Calculated properties

- Ta₂MnSi₃ (space group P6₃/mmc): r²SCAN with spin–orbit coupling orbital moment of Mn for a-axis magnetisation 0.030 μB
- ZrTiCo₁₁ (space group Imm2): r²SCAN with spin–orbit coupling local orbital moment on Zr for spin quantisation along the c axis -0.028 μB, local orbital moment on Ti for spin quantisation along the c axis -0.022 μB, orbital moment of Zr for a-axis magnetisation -0.024 μB, orbital moment of Ti for a-axis magnetisation -0.023 μB